Rh5Fe [P4/mmm], at 15 GPa; optB88-vdW (remark: not the ground state); mean density of states in a window of roughly ±0.2 eV centred on EF 1.202 states/eV per atom; spin polarization near EF 4.95 %; largest on-site spin moment 2.161 μ_B
Au3BiTe4 [C2/m], same cell size and shape as Ag3BiTe4; PBEsol; mean density of states in a window of roughly ±0.2 eV centred on EF 0.360 states/eV per atom
Ni2Ag2Cu3Al3 [Cm]; PBEsol; mean density of states in a window of roughly ±0.2 eV centred on EF 0.387 states/eV per atom
Co3Cu3Al2 [Amm2]; vdW-DF2; mean density of states in a window of roughly ±0.2 eV centred on EF 0.877 states/eV per atom; spin polarization near EF -50.10 %; largest on-site spin moment 0.943 μ_B